According to DD-r²SCAN, a vacancy of O in wurtzite BeO in P63mc (net spin 0 μB at charge -2 and 1 μB at charge -3) (remark: a lower electronic state was found; one charge is never the lowest (negative U); one vibration describes it poorly; such values missed their lab check) has a dimensionless Huang–Rhys coupling constant S for the defect relaxing in charge state -2 from its charge -3 geometry of 28, an effective phonon energy ħΩ in charge state -2, along the -2/-3 configuration coordinate of 77 meV, a dimensionless Huang–Rhys coupling constant S for the defect relaxing in charge state -3 from its charge -2 geometry of 25, an effective phonon energy ħΩ in charge state -3, along the -2/-3 configuration coordinate of 52 meV and an emission FWHM at 0 K for hole capture in charge state -3 of 0.72 eV. According to r2SCAN, the Ge_Si-Sn_Si associate in alpha-quartz SiO2 (net spin 0 μB at charge 0 and 1 μB at charge -1) (remark: the same atoms are lower as another defect; one vibration describes it poorly; such values missed their lab check) has a dimensionless Huang–Rhys coupling constant S for the defect relaxing in charge state 0 from its charge -1 geometry of 81, an effective phonon energy ħΩ in charge state 0, along the 0/-1 configuration coordinate of 21 meV, a dimensionless Huang–Rhys coupling constant S for the defect relaxing in charge state -1 from its charge 0 geometry of 45, an effective phonon energy ħΩ in charge state -1, along the 0/-1 configuration coordinate of 26 meV and an emission FWHM at 0 K for hole capture in charge state -1 of 0.63 eV.